At the PBEsol on r2SCAN geometries level, interstitial Mo in HfC in Fm-3m (remark: not checked against measurements) shows a dissolution energy of Mo, referenced to bulk Mo of 9.97 eV.
According to DD-r2SCAN + one-dimensional multiphonon theory with HSE06 coupling, the Ca$_{Hf}$–H$_{i}$ pair in monoclinic HfO$_{2}$ (net spin 1 μB at charge 0 and 0 μB at charge -1) (remark: one charge is never the lowest (negative U); the host also self-traps holes; from an extrapolated curve; near or past the s-wave limit, so it only shows fast capture; such values missed their lab check badly, and real capture can be far faster) has a direct multiphonon hole capture cross-section at room temperature, charge state -1 of 1.5e-12 cm².